rhombohedral Li₂HCl (R3̄m, No. 166), +1% uniaxial strain parallel to [11̄00] | rev-vdW-DF2 | energy relative to the unstrained cell 0.161 meV/atom | uniaxial stress, positive in tension 0.391 GPa
Ge3Si7 (R3m), -0.8% biaxial strain in the (010) plane | PBEsol | energy relative to the unstrained cell 1.644 meV/atom | mean in-plane stress, positive in tension -1.565 GPa
In3GaTe2Se2 (F222), +1% uniaxial strain along [001] | WC | energy relative to the unstrained cell 0.397 meV/atom | uniaxial stress, positive in tension 0.426 GPa
monoclinic Tl₂BiSbTe₄ (C2/m, No. 12), +1.5% axial strain along [100] at fixed cross-section | PBE | energy relative to the unstrained cell 0.794 meV/atom | uniaxial stress, positive in tension 0.574 GPa
ZrSnSe4, sheet, -1.2% biaxial strain in its plane | PET-OMat-S (machine-learned potential) | energy relative to the unstrained cell 2.663 meV/atom | mean in-plane stress, positive in tension -0.850 N/m
monoclinic SnSi₃CGe₃ (Cm, No. 8), +1.5% equibiaxial strain in (100), other strain components zero | PBEsol | energy relative to the unstrained cell 5.784 meV/atom | mean in-plane stress, positive in tension 3.129 GPa
tetragonal BaSrHf₂O₆ (P4/mmm, No. 123), +0.8% uniaxial strain parallel to [100] | PBEsol | energy relative to the unstrained cell 0.827 meV/atom | uniaxial stress, positive in tension 2.526 GPa
monoclinic PtV₂P₂Br₂ (C2/m, No. 12), -2% uniaxial strain parallel to [100] | SevenNet-l3i5 (machine-learned potential) | energy relative to the unstrained cell 1.716 meV/atom | uniaxial stress, positive in tension -1.395 GPa
wurtzite cadmium sulfide, (0001) biaxial strain, ε = +0.8% | PBE | energy relative to the unstrained cell 0.680 meV/atom | mean in-plane stress, positive in tension 0.712 GPa
orthorhombic FePtNi₂ (Pmmm, No. 47), (001) biaxial strain, ε = +1.2% | EAM (force field) | energy relative to the unstrained cell 3.162 meV/atom | mean in-plane stress, positive in tension 3.620 GPa
monoclinic Ga₇AlP₃As₅ (Cm, No. 8), -3% uniaxial strain parallel to [001] | PET-OMAD-S (machine-learned potential) | energy relative to the unstrained cell 6.425 meV/atom | uniaxial stress, positive in tension -3.141 GPa
tetragonal GeSi₉ (I4̄m2, No. 119), +0.8% uniaxial strain parallel to [100] | Tersoff (force field) | energy relative to the unstrained cell 0.568 meV/atom | uniaxial stress, positive in tension 1.125 GPa
VB (Fm-3m), -0.75% uniaxial strain along [110] | PET-OMat-S (machine-learned potential) | energy relative to the unstrained cell 0.433 meV/atom | uniaxial stress, positive in tension -2.016 GPa
rhombohedral scandium oxide (Sc₂O₃) (R3̄c, No. 167), -2% uniaxial strain parallel to [11̄00] | PBEsol | energy relative to the unstrained cell 3.329 meV/atom | uniaxial stress, positive in tension -4.625 GPa
monoclinic Ge₄Si (C2/m, No. 12), +1.6% equibiaxial strain in (100), other strain components zero | PBE | energy relative to the unstrained cell 6.106 meV/atom | mean in-plane stress, positive in tension 2.456 GPa
β-GaS (P63/mmc), +1.6% biaxial strain in the (0001) plane | PET-OMat-S+D3(BJ) (machine-learned potential) | energy relative to the unstrained cell 4.793 meV/atom | mean in-plane stress, positive in tension 2.155 GPa
tetragonal Fe₂CoPd (P4/mmm, No. 123), (001) biaxial strain, ε = -4.5% | PET-OMat-S (machine-learned potential) | energy relative to the unstrained cell 15.06 meV/atom | mean in-plane stress, positive in tension -3.974 GPa
tetragonal CsLaNb₂O₇ (P4/mmm, No. 123), +0.75% uniaxial strain parallel to [001] | MACE-MPA-0 (machine-learned potential) | energy relative to the unstrained cell 0.201 meV/atom | uniaxial stress, positive in tension 0.517 GPa
Ga6PN5 (P31m), +1.5% biaxial strain in the (0001) plane | PBEsol | energy relative to the unstrained cell 6.152 meV/atom | mean in-plane stress, positive in tension 5.078 GPa
tetragonal Na₂MgZnAs₂ (P4̄m2, No. 115), (001) biaxial strain, ε = +1% | PBEsol | energy relative to the unstrained cell 0.772 meV/atom | mean in-plane stress, positive in tension 0.819 GPa
orthorhombic magnesium silicon nitride (Pna2₁, No. 33), -2% uniaxial strain parallel to [100] | PBE | energy relative to the unstrained cell 3.341 meV/atom | uniaxial stress, positive in tension -4.745 GPa
1T-hafnium diselenide, (0001) biaxial strain, ε = -0.8% | optB88-vdW | energy relative to the unstrained cell 1.508 meV/atom | mean in-plane stress, positive in tension -1.221 GPa
tetragonal beryllium oxide (BeO) (P4₂/mnm, No. 136), +2% equibiaxial strain in (001), other strain components zero | r2SCAN | energy relative to the unstrained cell 8.268 meV/atom | mean in-plane stress, positive in tension 9.058 GPa
hexagonal LiBaBi (P6̄2m, No. 189), +2% axial strain along [0001] at fixed cross-section | PBE+D3(BJ) | energy relative to the unstrained cell 2.319 meV/atom | uniaxial stress, positive in tension 1.198 GPa